an extra Sn atom in amorphous Al2O3, charge +3, Fermi level at mid-gap, mean over cells' lowest sites by PBEsol on r²SCAN geometries (remark: not checked against measurements; a learned potential made the glass) -> heat of solution relative to bulk Sn 2.66 eV, incorporation energy relative to an isolated Sn atom -0.91 eV
amorphous SiO2 of low density, one CO molecule, at one cell's lowest site, centred 3.05 Å from the nearest atom of the undisturbed glass, closest contact C to O 2.93 Å by PBE0-D3(BJ) on r²SCAN+rVV10 geometries (remark: not checked against measurements; the glass is a bond-switching model) -> gas insertion energy E<sub>ins</sub> (w.r.t. the free gas, negative for binding) -0.27 eV